PBEsol gives CNTaZr in R3m a formation energy of -1.24 eV per atom.
PBE predicts that B₆Cr₂₁Mo₂ in Fm3̄m has a maximum site-projected spin moment of 0.800 Bohr magnetons.
PBE gives C₅Hf₂Si₃ in R3m (remark: doubtful) a mean clamped-ion dielectric constant of 11.94 and a mean long-wavelength refractive index of 3.456.
PET-MAD-S 1.6 (machine-learned potential) gives Al₃AsP₂ in P3m1 a V/N of 21.3 Å³ per atom.